- (0001)-oriented 4H-Ge surface (P6₃/mmc, no. 194), 6.7 Å thick hydrogen-passivated film: r2SCAN meta-GGA electron affinity 3.92 eV
- TlAlPAs (P3m1), (11-20) surface, 8.2 Å film: PBE0@PBE electron affinity 3.61 eV
- (11-20)-oriented GaAlNAs surface (P3m1, no. 156), film 5.4 angstroms in thickness: PW91 electron affinity 4.54 eV
- SiP, neutral Si-on-P antisite (site 3 of 3) in a sheet, 36-atom cell: PBEsol+D3 (remark: doubtful) electron affinity 5.08 eV